First-principles data

Compound & Space group & Method & Remark & Highest zone-center phonon frequency [cm-1] \\
\hline
Hf2Mo2C3 & I4/mmm & SevenNet-0 (machine-learned potential) & without LO-TO splitting & 611 \\